reaction Rh(acac)(CO)2(g) + 19/6 O3(g) → Rh(s) + 3 CO2(g) + 4 CO(g) + 7/2 H2O(g), acac: acetylacetonate
functional: ωB97M(2) with measured sublimation enthalpies
remark: the same calculation in ωB97M-V missed its lab check
ΔHr at 298 K: -24.14 eV

reaction Ru(acac)2(CO)2(g) + 2 Al(CH3)3(g) → Ru(s) + 2 Al(acac)(CH3)2(g) + CH3CCH(g) + HCHO(g) + 1/2 O2(g), acac: acetylacetonate
functional: CCSD(T) with measured sublimation enthalpies
ΔHr at 298 K: 0.28 eV

reaction Al(C2H5)3(g) + 1/2 [Cu(Me-amd)]2(g) → Cu(s) + Al(Me-amd)(C2H5)2(g) + C2H4(g) + 1/2 H2(g), Me-amd: N,N'-dimethylacetamidinate
functional: ωB97M(2) with measured sublimation enthalpies
remark: the same calculation in ωB97M-V missed its lab check
ΔHr at 298 K: -0.91 eV